Computed values

crystal & system & functional & remark & segregation energy with respect to the interstitial solute in bulk Ir (negative if bound) [eV] \\
\hline
B at the coincidence interface of Ir(111) with two sheets of graphene & substituting on the most open Ir site, one solute atom per 0.83 nm², matched at 13:16 surface cells, rotated by 13.9°, graphene strained by -0.5% and -0.5% & r2SCAN+rVV10 & not checked against measurements; an idealized interface, with no sites tried inside the graphene; the solute relaxes over 1 Å off that site & 0.08 \\